Calculated properties

| crystal | space group | functional | volume [Å³ per atom] |
|---|---|---|---|
| 2H-SnS₂ | - | rev-vdW-DF2 | 23.0 |
| TaRuBi | F-43m | r2SCAN | 20.5 |